Calculated properties

HSEsol run on Mn1 Ru1 Sc1 Si2(100) [I-4m2], slab thickness = 3.9 Å finished: D(E) averaged from about 0.2 eV below to about 0.2 eV above EF = 0.349 states/eV per atom, spin polarization near EF = 40.25 %, maximum atom-resolved spin moment = 4.133 μ_B